PBEsol on r2SCAN geometries gives La on Al's site in Ni2Al3 (P-3m1) (the lowest of the inequivalent sites, rich limits set by the pure elements or spontaneous vacancies, ignoring other compounds) (remark: not checked against measurements) a dissolution energy of La from bulk La (Ni-rich) of 1.41 eV and a dissolution energy of La from bulk La (Al-rich) of 2.45 eV.

r2SCAN gives a substitutional W impurity at the Mo site in molybdenum phosphide (MoP) (P-6m2) (rich limits from the elemental reference phases or the onset of spontaneous vacancy formation, neglecting secondary compound phases) (remark: not checked against measurements) a dissolution energy of W from bulk W (Mo-rich) of 0.53 eV and a dissolution energy of W from bulk W (P-rich) of -0.88 eV.